DFT results

The reaction [C4H9S]* + MoCl5 → Cl* + [C4H9S]MoCl4 at a full inhibitor layer of butanethiol (bound by BuSH → C4H9S* + ½ H2; 5.3 per nm²) on W(110)-(2×1)-O (0.5 ML, threefold hollow sites) (1.70 nm² periodic slab, gas held at 10 Pa) was studied in transition-state theory on optB88-vdW//r²SCAN+rVV10 (remark: not checked against measurements; a higher saddle may lie on the way; an inhibitor lifts off the surface, over an unknown barrier; each molecule is taken to wait as the bound ion; from a constrained structure, not a true saddle; with estimated vibrations), where its log10 of the reverse rate constant in s⁻¹ at 400 °C equals -0.2 and its log10 γ (γ = reaction probability per collision) at 400 °C equals -8.2.
Within transition-state theory on rev-vdW-DF2//r²SCAN+rVV10, tetrakis(dimethylamido)hafnium adsorbed on a full inhibitor layer of aniline (bound by aniline → C6H6N* + ½ H2; 3.3 per nm²) on bare Ru(10-10) (0.92 nm² cell) (remark: not checked against measurements; crowded by its periodic images; its electronic state is in doubt; r2SCAN+rVV10's magnetism here may be an artefact; with estimated vibrations) is found to have an activation energy of non-dissociative desorption at 250 °C (Arrhenius) of 0.76 eV, a log10(k_des/s⁻¹) for molecular desorption at 150 °C of 10.1, a log10(k_des/s⁻¹) for molecular desorption at 250 °C of 11.8 and a log10(k_des/s⁻¹) for molecular desorption at 350 °C of 13.0.
The reaction C4H11O3Si* → C4H9* + H2O3Si* at a full inhibitor layer of butyltrihydroxysilane (bound by Si(nBu)(OH)3 → SiC4H11O3* + ½ H2; 5.4 per nm²) on bare copper(111) (A = 1.48 nm² per cell) was studied in transition-state theory on rev-vdW-DF2//r²SCAN+rVV10 (remark: r2SCAN+rVV10 missed its lab check on layers' densities and losses; the reference surface relaxed to a lower form; with estimated vibrations), where its Arrhenius activation energy of the forward reaction at 250 °C equals 2.86 eV, its log10 of the forward rate constant in s⁻¹ at 250 °C equals -13.9 and its base-10 logarithm of the per-site forward rate in s⁻¹ at 250 °C, assuming no reverse reaction equals -13.9.
H2 adsorbed on hydroxylated monoclinic ZrO2(-111), with 4.5 bridging OH per nm², carrying the product of O-H* + Ru(dmpd)2 → O-Ru(dmpd)* + Hdmpd (1.33 nm² periodic slab, gas held at 10 Pa) was studied in transition-state theory on ωB97M-V//r²SCAN+rVV10 (remark: not checked against measurements; includes a rearrangement of the surface; the precursor's own reaction is doubtful), where its base-10 logarithm of the equilibrium fractional coverage of the intact adsorbate at 250 °C, without reactions equals -6.8.
Within r²SCAN+rVV10, MoO2Cl2 adsorbed on a full inhibitor layer of p-toluidine (bound by toluidine → C7H8N* + ½ H2; 5.6 per nm²) on bare TiN(100) slab (A = 1.78 nm² per cell) is found to have a shortest Mo–H distance between the molecule and an inhibitor (Mo in the molecule, H in the inhibitor) of 3.09 Å, a vertical position of the precursor's Mo atom relative to the topmost non-hydrogen atom of the unperturbed layer, positive above of 3.1 Å and a net Bader charge of the adsorbed molecule of -0.32 e.
Within transition-state theory on optB88-vdW//r²SCAN+rVV10, H2O adsorbed on a full inhibitor layer of acetic acid (bound by AcOH + OH* → C2H3O2* + H2O; 6.7 per nm²) on a-HfO2 with a surface OH coverage of 6.7 per nm² (1.19 nm² periodic slab, gas held at 10 Pa) (remark: r2SCAN+rVV10 missed its lab check on layers' densities and losses; one patch of a glass that a learned potential made) is found to have a base-10 logarithm of the equilibrium fractional coverage of the intact adsorbate at 250 °C, without reactions of -6.4.
Within HSE06-D3(BJ)//r²SCAN+rVV10, the reaction Cl* + HfCp(NMe2)3 → NMe2* + Hf(C5H5)Cl(NMe2)2 (HfCp(NMe2)3 = (cyclopentadienyl)tris(dimethylamido)hafnium) on Cl-terminated Si(100)-(2×1), one Cl per surface dimer atom (A = 1.18 nm² per cell) (remark: not checked against measurements) is found to have a final-state energy with products adsorbed, relative to reactants at infinite separation of -1.42 eV, an overall energy change of reaction from isolated reactants to isolated products of -0.88 eV and a by-product desorption energy of 0.54 eV.
MoCl5 adsorbed on a full inhibitor layer of trimethoxy(propyl)silane (bound by Si(nPr)(OMe)3 + H* → SiC5H13O2* + CH4O; 2.0 per nm²) on amorphous WO3 with 4.1 OH per nm² (a model of tungsten's native oxide) (1.46 nm² cell) was studied in r²SCAN+rVV10 (remark: not checked against measurements; one patch of a glass that a learned potential made), where its molecular ΔE_ads (negative for binding) equals -0.55 eV.
The reaction O-[C3H9Si]* + Ta(NtBu)(NMe2)3 → O-Ta(NtBu)(NMe2)2* + [C3H9Si]NMe2 (Ta(NtBu)(NMe2)3 = (tert-butylimido)tris(dimethylamido)tantalum) at a full inhibitor layer of (dimethylamino)trimethylsilane (bound by SiMe3(NMe2) + H* → SiC3H9* + C2H7N; 2.8 per nm²), less one molecule per cell, on amorphous SiO2 with 4.1 OH per nm² (1.45 nm² cell) was studied in r²SCAN+rVV10 (remark: not checked against measurements; one patch of a glass that a learned potential made; the slab has a lower form), where its final-state energy with products adsorbed, relative to reactants at infinite separation equals 0.54 eV and its overall energy change of reaction from isolated reactants to isolated products equals 0.16 eV.
MoCl5 adsorbed on Co(0001) surface with a full monolayer of hydrogen adsorbed at fcc sites (A = 0.84 nm² per cell) was studied in RPBE//r²SCAN+rVV10 (remark: not checked against measurements; a structure isn't fully relaxed; the adsorbed molecule has a nearly broken bond), where its molecular ΔE_ads (negative for binding) equals 0.71 eV.
Within r²SCAN+rVV10, an inhibitor layer of pinacolborane (bound by HBpin → BC6H12O2* + ½ H2) on bare Mo(110) (1.54 nm² cell, 0.7 molecules per nm²) is found to have an average Bader charge on each molecule's largest adsorbed fragment of -0.58 e.
The reaction O-H* + SiMe2(NMe2)2 → O-SiMe2(NMe2)* + HNMe2 (SiMe2(NMe2)2 = bis(dimethylamino)dimethylsilane) on wurtzite CoO(0001) with 5.7 bridging OH per nm² (a model of cobalt's native oxide) (1.40 nm² cell, gas at 10 Pa) was studied in transition-state theory on HSE06-D3(BJ)//r²SCAN+rVV10 (remark: r2SCAN+rVV10 missed its lab check on sticking probabilities; a lower path may exist; includes a rearrangement of the surface; with estimated vibrations), where its Arrhenius activation energy E_a with the adsorbed state as initial state, T = 250 °C equals 1.27 eV and its log10 of the surface reaction rate constant relative to the adsorbed state, k in s⁻¹, T = 250 °C equals 2.7.